Computed values

Crystal, Case, Theory, Remark, Partial charge of the reacting N atom at the transition state from Bader analysis [e], Partial charge of the reacting Ru atom at the transition state from Bader analysis [e], Partial charge of the reacting C atom at the transition state from Bader analysis [e]
amorphous Si3N4 with 4.3 NH2 and 4.3 NH per nm², "reaction Ru(tmm)(CO)3 → Ru(tmm)(CO)2* + CO (Ru(tmm)(CO)3 = tricarbonyl(trimethylenemethane)ruthenium) at a full inhibitor layer of CF3COOH (bound by CF3COOH + NH2* → C2O2F3* + NH3; 3.4 per nm²), 1.16 nm² cell", r2SCAN+rVV10, one patch of a glass that a learned potential made; the slab has a lower form, -1.96, 0.84, 1.12